Computed values

DFT-HSE06 run on diamond cubic Si (Fd-3m), Ge on Si's site next to S on Si's site, charge +1, spin 1/2, about C3v symmetry, nucleus: Si with 4 Si at 2.35 to 2.36 Å, 5.76 Å from the atom with the most spin, mean of 3 alike (remark: the isotropic part lacks core polarization) finished: ²⁹Si principal hyperfine coupling constant (smallest in magnitude) = -26.4 MHz, ²⁹Si principal hyperfine coupling constant (intermediate in magnitude) = -26.9 MHz, silicon-29 hyperfine interaction along the principal axis of strongest coupling = -31.5 MHz
DFT-HSE06 run on 3C-silicon carbide (F-43m, No. 216), Fe at the Si position, 3C polytype, charge +1, spin 1/2, about D2d symmetry, nucleus: Si with 4 C at 1.88 to 1.91 Å, 3.1 Å from the atom with the most spin, mean of 8 alike (remark: the ground state is unsure; may be spin-contaminated; the isotropic part lacks core polarization) finished: ²⁹Si principal hyperfine coupling constant (smallest in magnitude) = -10.5 MHz, ²⁹Si principal hyperfine coupling constant (intermediate in magnitude) = -11.0 MHz, silicon-29 hyperfine interaction along the principal axis of strongest coupling = -13.1 MHz